DFT-r2SCAN predicts that a monoclinic Sr₂AuIn₃(010) slab [Cm, no. 8] (9.7 Å thick film) has a surface formation energy of 0.76 J/m2.
DFT (LDA) gives monoclinic IrRhP₄ [Pc, no. 7] an atomic volume of 14.8 Å³/atom.